First-principles data

SnS2 (tin sulfide), atomically thin sheet, biaxially strained in plane by +1.5% | DFT-PBEsol | energy relative to the unstrained cell: 4.731 meV/atom | mean in-plane stress, positive in tension: 1.247 N/m
Heusler Co2MnSi (space group #225), same cell size and shape as Co2MnGa | DFT-PBEsol | magnetic moment: 1.2 μB/atom [measured: unstrained Co2MnSi (L2_1 Heusler, Fm-3m): saturation moment per atom = 1.23 μB]
GeBiSbTe4, atomically thin sheet, biaxially strained in plane by +0.5% | DFT-PBEsol | mean distance to the nearest neighbour: 2.975 Å | height between the outermost atoms: 10.98 Å | shortest distance from Ge to its first shell of neighbours: 2.813 Å | longest distance from Ge to its first shell of neighbours: 2.813 Å
ZnCdTa2O7 (zinc cadmium tantalum oxide) (space group #74) | DFT-PBEsol | formation energy: -2.2 eV/atom
SrAgSH (space group #129), same cell size and shape as SrAgSF | LAK (remark: doubtful) | hole mass (harmonic mean over directions): 1.175 m_e
Ga5PAs2Sb2 (space group #160) | DFT-PBEsol | volume: 24 Å³/atom
ZrSSe (space group #164) | rev-vdW-DF2 (remark: without LO-TO splitting) | highest zone-center phonon: 320 cm-1
hcp Y | DFT-PBE (remark: without LO-TO splitting) | highest zone-center phonon: 148 cm-1
Ba2Sc2CAs2 (space group #187) | SevenNet-l3i5 (machine-learned potential) | bulk modulus: 54 GPa
Li2TaNbO6 (lithium tantalum niobium oxide) (space group #83), under an applied pressure of 3 GPa | MACE-MPA-0 (machine-learned potential) | volume: 11 Å³/atom
Al2SeS (space group R3m) | PBE+D3(BJ) | hole mass (harmonic mean over directions): 0.518 m_e | shear modulus (Hill average): 19.77 GPa | Young's modulus (Hill average): 49.25 GPa | elastic constant C11: 103.1 GPa | elastic constant C12: 26.90 GPa
AgBS2 (space group #122) | DFT-PBEsol (remark: doubtful: it includes the strain energy of another functional's geometry) | formation energy: -0.3 eV/atom